1. Ag2GeSeTe2 in #36: HSE06 lattice constant a 13.32 Å, lattice constant b 7.581 Å, lattice constant c 7.017 Å, density 5.834 g/cm³, mean distance to the nearest neighbour 2.561 Å, mean distance from Ge to its 4 nearest neighbours 2.515 Å
2. Co2PtNi2Al3 in Cmmm: PBEsol lattice constant a 8.206 Å, lattice constant b 8.252 Å, lattice constant c 2.798 Å
3. BeZnS2 in P-4m2, Te substituting for S, 1 in 16: r2SCAN lattice constant a 3.643 Å, lattice constant c 5.236 Å, mean distance from the doped site to its 4 nearest neighbours 2.461 Å, change in volume per atom 2.836 %
4. WC-type RuB, N dopant on a B site (NB), N doping level: 5.56%: r2SCAN lattice constant a 2.871 Å, lattice constant c 2.822 Å, mean distance from the doped site to its 6 nearest neighbours 2.150 Å, change in volume per atom -0.111 %
5. BaCa2Mg in #12, La dopant on a Ba site (LaBa), on 1 of 8 sublattice sites: r2SCAN lattice constant a 8.193 Å, lattice constant b 8.193 Å, lattice constant c 10.76 Å, mean distance from the doped site to its 4 nearest neighbours 3.382 Å, change in volume per atom -1.840 %
6. CsHgTlCl6 in P312: r2SCAN lattice constant a 6.873 Å, lattice constant c 7.799 Å
7. NaBa2O6I in #139, S dopant on an O site (SO), on 1 of 18 sublattice sites: r2SCAN lattice constant a 6.012 Å, lattice constant c 8.424 Å, mean distance from the doped site to its nearest neighbour 2.327 Å, change in volume per atom 5.137 %
8. D022 VAl3 in #139, Cr dopant on a vanadium site (Cr_V), Cr doping level: 20%: PBEsol lattice constant a 3.737 Å, lattice constant c 8.204 Å, mean distance from the doped site to its 12 nearest neighbours 2.723 Å, change in volume per atom -0.682 %
9. Sc2IrAg in #123, Pb dopant on an Ag site (PbAg), on 1 of 8 sublattice sites: r2SCAN lattice constant a 4.740 Å, lattice constant c 3.237 Å, mean distance from the doped site to its 14 nearest neighbours 3.103 Å, change in volume per atom 1.336 %
10. MgTiF6 in P-31c: r2SCAN lattice constant a 4.930 Å, lattice constant c 9.136 Å
11. ordered Sr0.5Ca0.5Ni2Sn in #187, Zn dopant on a Sn site (ZnSn), Zn doping level: 12.5%: r2SCAN lattice constant a 4.312 Å, lattice constant c 10.13 Å, mean distance from the doped site to its 6 nearest neighbours 2.435 Å, change in volume per atom -1.101 %
12. CdO in #186: r2SCAN lattice constant a 3.608 Å, lattice constant c 11.57 Å